[HSE06] CdSb2PbO6 (space group R3, rhombohedral): enthalpy of formation = -1.03 eV per atom
[PBEsol] CsInTe (space group P3m1, trigonal): theoretical band gap E_g = 1.07 eV